Formula, Space group, Functional, Result
Pt2LuSi2, I4/mmm, r²SCAN, width of the hyperbolic range of photon energy 0.00 eV; chroma C* 4; lightness L* 76; redness a* 1; yellowness b* 4; least plasma energy over polarisations 4.80 eV
BiPbTe, P3m1, r2SCAN+rVV10, width of the hyperbolic range of photon energy 0.00 eV; chroma C* 3; lightness L* 97; redness a* 1; yellowness b* 3; least plasma energy over polarisations 9.69 eV
YAsSe, Pnma, r²SCAN, width of the hyperbolic range of photon energy 0.00 eV; chroma C* 10; lightness L* 72; redness a* -1; yellowness b* 10; share of sunlight that a flat surface absorbs 56 %
Nb5Se4, I4/m, r²SCAN, width of the hyperbolic range of photon energy 0.00 eV; chroma C* 2; lightness L* 76; redness a* 1; yellowness b* 2; least plasma energy over polarisations 2.77 eV
Bi5Hg2Li5, P4mm, r2SCAN+rVV10, width of the hyperbolic range of photon energy 0.00 eV; chroma C* 4; lightness L* 92; redness a* 1; yellowness b* 3; least plasma energy over polarisations 3.25 eV
CaYPd2, Fm-3m, r²SCAN, width of the hyperbolic range of photon energy 0.00 eV; chroma C* 18; lightness L* 79; redness a* 4; yellowness b* 18; least plasma energy over polarisations 5.79 eV
thorium diarsenide, Pnma, r2SCAN+rVV10, width of the hyperbolic range of photon energy 0.00 eV; chroma C* 4; lightness L* 78; redness a* -4; yellowness b* 0.00; share of sunlight that a flat surface absorbs 50 %
TlLi3N, P3m1, r2SCAN+rVV10, width of the hyperbolic range of photon energy 0.57 eV; chroma C* 4; lightness L* 78; redness a* 0.00; yellowness b* 4; least plasma energy over polarisations 1.54 eV